AgPb$_{3}$ (103) surface (P4/mmm) | r2SCAN+rVV10 | surface energy per unit area 0.6 J m-2
YCl$_{3}$ (R$\bar{3}$c), gap: G0W0 | the Bethe-Salpeter equation (on r2SCAN's bands, from G0W0's gap) | computed optical gap (first bright exciton, based on the G₀W₀ band gap) 6.53 eV
half-Heusler LuAuSn | r²SCAN (remark: without spin-orbit coupling) | computed band gap 0.1 eV
perovskite SrRhO$_{3}$ (Pnma) | r²SCAN | average volume per atom 12 Å³ per atom